| crystal | space group | system | theory | remark | computed band gap [eV] | observed |
|---|---|---|---|---|---|---|
| VMnIn₂ | F-43m | - | HISS | - | 0.00 | - |
| CsKCd₂As₂ | P4mm | - | HSEsol | - | 0.68 | - |
| Cs₂K₂OAt₂ | I4/mmm | - | HSE06 hybrid DFT | - | 2.26 | - |
| Al5P2AsSb2 | R3m | - | HISS+SOC | - | 0.94 | - |
| CsRb₂BiF₆ | R3 | - | HISS+SOC | - | 6.26 | - |
| HgSnS₂ | P4/mmm | - | HSE06 hybrid DFT | - | 0.00 | - |
| Cu2ZnSiS4 | Pmn21 | +2.25% uniaxial strain along [001] | RS-DDH | - | 2.61 | unstrained Cu2ZnSiS4 (wurtz-stannite, Pmn21): band gap = 2.97 eV (300 K, indirect) |
| SrZrN₂ | R-3m | - | revPBE0 | - | 1.87 | - |
| BeZnGe₂Sb₄ | I-4 | - | DFT (PBEsol) | doubtful: the gap is so narrow that the bands may be crossed or inverted | 0.07 | - |
| AgCuAsO4 | I-4 | +3% shear strain between [100] and [001] | HISS | - | 3.88 | - |
| Mg₂InN | R-3m | - | DFT-LDA | - | 0.00 | - |
| Mg₂ZnC₃N₆ | C2/m | under 16 GPa pressure | HISS+SOC | - | 5.31 | - |
| Ti₂Si₃ | Fdd2 | - | HSE06 hybrid DFT | - | 0.00 | - |
| wurtzite CdS | P63mc | +1.5% shear strain between [0001] and [1-100] | DSH | - | 2.57 | unstrained CdS (wurtzite, P63mc): band gap = 2.41 eV (300 K) |
| HgCN₂ | I-42d | - | r2SCAN meta-GGA | - | 2.08 | - |
| Be₂Hg₂STe₃ | Pmm2 | - | HSE12s | - | 0.97 | - |
| Rb2VF4 | I4/mmm | -0.5% biaxial strain in the (001) plane | LC-ωPBE | - | 8.93 | - |
| ZrTa₅Al₃C₃ | Cm | - | r2SCAN meta-GGA | - | 0.00 | - |
| InSbSeTe₂ | C2/m | - | r²SCAN+D3(BJ) | doubtful: the gap is so narrow that the bands may be crossed or inverted | 0.10 | - |
| TaIrCoAl | R3m | - | N12 | - | 0.00 | - |
| IrRhZnGa | F-43m | - | MS2 | - | 0.00 | - |
| BeCd₂ZnTe₄ | R3m | - | HSE06 hybrid DFT | - | 1.89 | - |
| YPdAs | F-43m | - | r2SCAN meta-GGA | - | 0.53 | - |
| AlS | R-3m | - | N12-SX | - | 2.12 | - |